First-principles data

With r2SCAN+rVV10, we obtain for one CO molecule in amorphous SiO2 of low density (at one cell's bottleneck, in a ring of 8 Si and 8 O atoms, centred 2.4 Å from the nearest atom of the undisturbed glass, closest contact C to O 2.61 Å) (remark: not checked against measurements; the glass is a bond-switching model) an Ea for permeation (highest transition state on the easiest route through the glass vs. the free gas) of 0.41 eV, a diffusion energy barrier ΔE_diff (top of the easiest pathway through the glass, with the lowest-energy site as zero) of 0.67 eV and a ZPVE contribution to the permeation energy barrier of 0.05 eV.